Simulation summary

In3Se2S [#8], -1% biaxial strain parallel to (100) | PBE+D3(BJ) | electron band mass 0.09 m₀
Zr3CN [#160] | PBEsol | near-Fermi-level density of states (DOS, window half-width ≈ 0.2 eV) 0.697 states/eV per atom | isotropically averaged Drude plasma energy 2.974 eV | ω_p (basal plane) 3.222 eV | unscreened plasma frequency along c 2.400 eV | (ρλ)_avg over directions 15.42 10⁻¹⁶ Ω m² | in-plane ρ_0 × λ (⊥ c) 13.58 10⁻¹⁶ Ω m²
Zn5S2SeTe2 [#119] | PET-OMAD-S (machine-learned potential) | lowest zone-center optical phonon frequency (negative if imaginary) 45.74 cm^-1
AlAg6Co5 [#156] | PET-OMat-S (machine-learned potential) (remark: without LO-TO splitting) | top zone-centre optical mode 258 cm^-1
Nb3Ta3Ge2 [#155], under uniaxial strain of +0.75% in the [0001] direction | PBE | calculated band gap 0.00 eV
GaScB2N4 [#38] | MACE-MPA-0 (machine-learned potential) | cell volume per atom 9.1 Å³/atom
Sn2CGe [Pm], at 6 GPa | r2SCAN (remark: doubtful) | near-Fermi-level density of states (DOS, window half-width ≈ 0.2 eV) 0.351 states/eV per atom
Ti2CN [#166], under uniaxial strain of -1.6% in the [0001] direction | PBEsol | length of lattice vector a 3.018 Å | c-axis lattice parameter 28.99 Å | density ρ 5.305 g/cc | mean nearest-neighbor separation 2.108 Å | d_min(Ti–first shell) 2.102 Å | distance from Ti to its farthest first-shell neighbor 2.138 Å
Mo3ReS5Se3 [P3m1], +1.6% biaxial strain in the (0001) plane | PBE+D3(BJ) (remark: doubtful) | largest on-site spin moment 0.289 μ_B
magnesium monoxide, two-dimensional crystal | PBE | mean nearest-neighbor separation 1.999 Å | thickness between the outermost atoms 0.000 Å | length of lattice vector a 2.827 Å | ⟨d⟩ from the Mg site to its 4 NNs 1.999 Å
BiAl4As2Sb [#160] | HSE06+D3(BJ) | calculated minimum direct band gap 0.361 eV
NbCrS4 [#187], +1% biaxial strain parallel to (0001) | rVV10 (remark: doubtful) | length of lattice vector a 3.269 Å | c-axis lattice parameter 12.08 Å | density ρ 4.058 g/cc | mean nearest-neighbor separation 2.424 Å | d_min(Nb–first shell) 2.480 Å | distance from Nb to its farthest first-shell neighbor 2.480 Å
sodium metaphosphate [#160], cell parameters taken from AgPO3 | rev-vdW-DF2 (remark: doubtful) | ⟨d⟩ from the Na site to its 3 NNs 2.325 Å
Zn2CdMgO4 [#46] | PBEsol+U | harmonic average of the effective mass of holes over crystal directions 0.663 m₀
AlScGaInS6 [#8] | PBE | density ρ 3.578 g/cc | mean nearest-neighbor separation 2.393 Å | length of lattice vector a 16.82 Å | b-axis length 3.706 Å | c-axis lattice parameter 7.012 Å | β (conventional cell) 107.6 deg
Hg5Se2Te3 [#166] | LDA | formation energy -0.09 eV/atom